Simulation summary

LaScTiIr2 (space group I-4m2), (100) surface, 8.5 Å film
functional: hybrid DFT (HSE06)
density of electronic states g(E) within roughly 0.2 eV on either side of the Fermi level: 0.711 states/eV per atom